First-principles data

Q: What does DFT (LDA) give for AgAsO₃ (space group R3̄, no. 148)?
A: The computed widest gap near the Fermi level is 0.397 eV and the computed gap between filled and empty levels is 0.397 eV.

Task: estimate the GW (G0W0 from r2SCAN) result for the point defect Zr_Sr× in Sr₂Ag₂ZrS₅ (space group C2/m, no. 12) (30-atom cell) (remark: doubtful).
Answer: computed widest gap near the Fermi level 0.914 eV

Q: What does DFT-PBEsol give for a neutral H interstitial in Na4TiO4 (space group P-1) (36-atom cell)?
A: The computed widest gap near the Fermi level is 3.054 eV and the computed gap between filled and empty levels is 0.000 eV.

Task: estimate the DFT (r2SCAN) result for AgZn2AlSe4 (space group I-42m).
Answer: computed widest gap near the Fermi level 1.664 eV and computed gap between filled and empty levels 1.664 eV